DFT results

Formula & Symmetry & System & Functional & Remark & Density of states within about 0.2 eV of the Fermi level [states/eV per atom] \\
\hline
Al$_{5}$RuCuCo$_{2}$Pt & Cm & -1.5% [010] uniaxial strain & EV93 & - & 0.580 \\
ordered Sc$_{3}$Te$_{0.5}$Se$_{0.5}$ & Amm2 & (001) in-plane biaxial strain of +2% & rMS-RPBEl & doubtful: the average over energy may be far from the value at the Fermi level itself, and can even change the other way & 1.146 \\